First-principles data

RPBE//r2SCAN+rVV10 run on β-Si3N4(0001) with 6.0 OH and 6.0 NH per nm², etch step (*N)2(*NH)Si(OH) + HF(g) + NH3(g) → (*N)2SiF(OH)···*NH2 + NH3(g) (HF adding across the Si-N back bond (to *NH), with NH3 as the proton's relay), 1.50 nm² cell (remark: not checked against measurements; a proton is already shared or passed in the adsorbed state; the surface is metastable, as it has a lower form) finished: co-adsorption energy of both molecules before reaction (negative if bound) = -0.80 eV
HSE06-D3(BJ)//r2SCAN+rVV10 with a ωB97M-V cluster correction run on Si(100)-(2×1) surface with one NH₂ and one H per dimer (all NH₂ on the same side of the dimer row), etch step (*Si)2(*SiH)Si(NH2) + HF(g) + HF(g) → (*Si)2(*SiH)SiF + HF(g) + NH3(g) (HF replacing NH2, with a second HF as the proton's relay), 1.18 nm² cell (remark: not checked against measurements) finished: co-adsorption energy of both molecules before reaction (negative if bound) = -1.52 eV, reaction energy (from the separated reactants to the separated products) = -0.81 eV, reaction energy (from the separated reactants to the adsorbed products, before desorption) = -1.40 eV, desorption energy of both gaseous products = 0.59 eV
HSE06-D3(BJ)//r2SCAN+rVV10 run on a-SiO₂ (1.4 free OH nm⁻²), etch step (*O)SiF3 + HF(g) + H2O(g) → *OH + H2O(g) + SiF4(g) (HF breaking the last Si-O back bond, with H2O as the proton's relay; once the site has reacted with 2 HF), at the Si that starts bonded to F at 1.56, F at 1.57, F at 1.58 and O at 1.59 Å, whose 1.59 Å bond breaks, 1.45 nm² cell (remark: not checked against measurements; one patch of a glass that a learned potential made; one site of one small amorphous model; the surface is metastable, as it has a lower form) finished: co-adsorption energy of both molecules before reaction (negative if bound) = -1.90 eV